At the the study of adsorption in HSE06 (starting from r²SCAN's structures) level, the Ti₂GeN (101̄0) surface (P6₃/mmc) shows a Cl adsorption energy (HSE06) of -1.65 eV.
According to the study of adsorption in HSE06 (starting from r²SCAN's structures), the (100) surface of delta′-Ti2N (I41/amd) has a Cl adsorption energy (HSE06) of -2.77 eV.
At the the study of adsorption in HSE06 (starting from r²SCAN's structures) level, the HgTiTe₂ (0001) surface (P6₃/mmc) shows a Cl adsorption energy (HSE06) of 0.10 eV.
At the the study of adsorption in HSE06 (starting from r²SCAN's structures) level, the Mg₁₂Cu₂Zn₇ (0001) surface (P3̄) shows a Cl adsorption energy (HSE06) of -1.64 eV, an adsorption energy E_ads of OH calculated with the HSE06 hybrid functional of -1.46 eV and a difference in adsorption energy (Cl minus OH) at the HSE06 level of -0.18 eV.
At the the study of adsorption in HSE06 (starting from r²SCAN's structures) level, the Mg₂Ti₉N₁₀ (0001) surface (P3̄m1) shows a Cl adsorption energy (HSE06) of -2.09 eV, an adsorption energy E_ads of OH calculated with the HSE06 hybrid functional of -2.03 eV and a difference in adsorption energy (Cl minus OH) at the HSE06 level of -0.06 eV.
According to the study of adsorption in HSE06 (starting from r²SCAN's structures), the ZnAl (0001) surface (R3̄m) has a Cl adsorption energy (HSE06) of -0.52 eV.
At the the study of adsorption in HSE06 (starting from r²SCAN's structures) level, the Ti₄TaN₅ (105) surface (Immm) shows a Cl adsorption energy (HSE06) of -2.08 eV, an adsorption energy E_ads of OH calculated with the HSE06 hybrid functional of -1.34 eV and a difference in adsorption energy (Cl minus OH) at the HSE06 level of -0.74 eV.
At the the study of adsorption in HSE06 (starting from r²SCAN's structures) level, the Pt₂TiAl (101̄2) surface (P6₃/mmc) shows a Cl adsorption energy (HSE06) of -2.17 eV.
At the the study of adsorption in HSE06 (starting from r²SCAN's structures) level, the H-phase Ti₂AlN (101̄0) surface shows a Cl adsorption energy (HSE06) of -2.06 eV.